Simulation summary

Q: What does r2SCAN give for trigonal Nb4V2Mo3 (P-3m1) (+1% biaxial strain in the (0001) plane)?
A: The density of states within about 0.2 eV of the Fermi energy is 1.007 states/eV per atom and the average in-plane normal stress (+ tensile, − compressive) is 2.304 GPa.